Simulation summary

ICl (Cm), V_I^{0} (next to 1 Cl and 1 I), 32-site supercell by PBEsol+D3(BJ) => net spin moment of the cell 0.993 μB, largest spin moment on one atom 0.126 μB
K2NaMnCl6 (I4/m), Ba substituting for K, 1 in 6 by DFT (r2SCAN) => net spin moment of the cell 13 μB, largest spin moment on one atom 4.145 μB
cubic ZrV2O7 (Pa-3), Ru_V, site fraction 1/8 by vdW-DF2 => net spin moment of the cell 1 μB, largest spin moment on one atom 0.521 μB
CaV2O6 (C2/m), Sn substituting for V, 1 in 6 by revTPSS => net spin moment of the cell 1 μB, largest spin moment on one atom 0.699 μB
AgTaO3 (R-3c), Zr substituting for Ta, 1 in 8 by hybrid DFT (HSE06) (remark: doubtful) => net spin moment of the cell 1 μB
YSnF7 (P2_1), Er_Y, site fraction 1/4 by DFT (r2SCAN) => net spin moment of the cell 3 μB, largest spin moment on one atom 2.935 μB
BiSb3S3Te3, Mg substituting for Bi in a sheet, 1 in 4 by hybrid DFT (HSE06) (remark: doubtful) => net spin moment of the cell 1 μB
K2CdSnS4 (C2), K_i^{0}, 32-site supercell by DFT (PBEsol) (remark: doubtful: the moment doesn't fit the electron count, so bands are partly filled on this k-mesh) => net spin moment of the cell 0.750 μB, largest spin moment on one atom 0.137 μB
Al6N5P (P31m), V_N^{0} (site 2 of 2), 36-site supercell by DFT (PBEsol) => net spin moment of the cell 1 μB, largest spin moment on one atom 0.072 μB
InGa3TeSe3 (P1), P_Se (site 6 of 6), site fraction 1/12 by DFT (LDA) (remark: doubtful) => net spin moment of the cell 0.324 μB, largest spin moment on one atom 0.021 μB
MgTe (R3m), As substituting for Te (site 1 of 3), 1 in 21 by r²SCAN+D3(BJ) => net spin moment of the cell 1 μB, largest spin moment on one atom 0.406 μB
Pt7Cu2 (P-31m), Ni_Cu, site fraction 1/6 by r²SCAN+rVV10 (remark: doubtful) => net spin moment of the cell 2.116 μB
LiZrPdIn (F-43m), Zr_Pd^{0}, 32-site supercell by DFT (PBEsol) (remark: doubtful: the moment doesn't fit the electron count, so bands are partly filled on this k-mesh) => net spin moment of the cell 3.482 μB, largest spin moment on one atom 0.805 μB
KB2TaO6 (Pmn21), neutral K vacancy, 40-atom cell by DFT (PBEsol) => net spin moment of the cell 0.999 μB, largest spin moment on one atom 0.116 μB
CaO, Te_Ca, site fraction 1/16 by DFT (PBEsol) (remark: doubtful: the run may have ended in a false, metastable or unconverged electronic or spin state) => net spin moment of the cell 2 μB, largest spin moment on one atom 0.492 μB
Ca4IrO6 (R-3c), Sn_Ir, site fraction 1/4 by DFT (LDA) => net spin moment of the cell 3 μB, largest spin moment on one atom 0.596 μB
Ag2Al2S3Te (C2), As substituting for S (site 1 of 2), 1 in 12 by r²SCAN+rVV10 (remark: doubtful) => net spin moment of the cell 0.333 μB, largest spin moment on one atom 0.080 μB
zinc-blende LiCl, Zn_Li, site fraction 1/27 by DFT (r2SCAN) => net spin moment of the cell 1 μB, largest spin moment on one atom 0.409 μB
NaHgBiF6 (P3), neutral F interstitial, 27-atom cell by WC => net spin moment of the cell 1 μB, largest spin moment on one atom 0.608 μB
SiO2 (C2/m), As_O (site 8 of 8), site fraction 1/24 by SCAN+rVV10 => net spin moment of the cell 1 μB, largest spin moment on one atom 0.402 μB
KAuC2 (P4/mmm), V_Au^{0}, 32-site supercell by rMS-RPBEl (remark: doubtful: the moment doesn't fit the electron count, so bands are partly filled on this k-mesh) => net spin moment of the cell 0.653 μB, largest spin moment on one atom 0.118 μB
CdIn4P4S (R3m), Ge_In (site 4 of 4), site fraction 1/16 by r²SCAN+D3(BJ)-ATM (remark: doubtful: the moment doesn't fit the electron count, so bands are partly filled on this k-mesh) => net spin moment of the cell 0.704 μB, largest spin moment on one atom 0.101 μB
rhombohedral LaGaO3 (R-3c), Mo substituting for Ga, 1 in 8 by DFT (r2SCAN) => net spin moment of the cell 3 μB
Fe2Si3 (P-3m1), neutral Si vacancy (6-fold site), 30-atom cell by mBEEF (remark: doubtful) => net spin moment of the cell 6.145 μB
Sb4Te3 (R-3m), Ta_Sb (6-fold site), site fraction 1/16 by TM => net spin moment of the cell 1.996 μB, largest spin moment on one atom 0.974 μB
MgZn7O8 (Cm), V_Zn^{0} (site 6 of 7), 32-site supercell by HLE16 => net spin moment of the cell 1.999 μB, largest spin moment on one atom 0.498 μB
paratellurite (TeO2), Ir_Te, site fraction 1/8 by DFT (r2SCAN) => net spin moment of the cell 1 μB, largest spin moment on one atom 0.523 μB
BaSr2Ti3O9 (P-3m1), neutral Ti vacancy (site 1 of 2), 30-atom cell by DFT (PBEsol) => net spin moment of the cell 3.999 μB, largest spin moment on one atom 0.476 μB
chalcopyrite CuInS2, Ta_Cu, site fraction 1/8 by OFR2 (remark: doubtful: the moment doesn't fit the electron count, so bands are partly filled on this k-mesh) => net spin moment of the cell 1.037 μB, largest spin moment on one atom 0.639 μB
H4MnO2Cl2 (C2/m), neutral Cu interstitial, 36-atom cell by DFT (PBEsol) (remark: not the ground state) => net spin moment of the cell 19 μB, largest spin moment on one atom 4.313 μB
ilmenite-type ZnGeO3 (R-3), Nb_Ge, 12.5% Nb doping by r²SCAN+D3(BJ) => net spin moment of the cell 0.926 μB, largest spin moment on one atom 0.489 μB
K2PbCr2O8 (R-3m), Pb_i^{0}, 26-site supercell by mTASK => net spin moment of the cell 2 μB, largest spin moment on one atom 1.110 μB